First-principles data

a-Al2O3/a-SiO2 stack, Al atom (bonded to 1 H at 1.65 Å and 3 O at 1.71 to 1.74 Å; bonded to the added H; 2.3 Å into the amorphous Al2O3 from the interface) at an O vacancy with added 2 H (charge +2; 3.0 Å into the amorphous Al2O3 from the interface) in a stack / HSE06 ΔSCF (remark: atoms' shifts narrowly missed their lab check; one small model of the interface; the frozen core made Al's shifts 12% off in test molecules) / Al 2p CLS vs. the same atom with the defect absent: 1.19 eV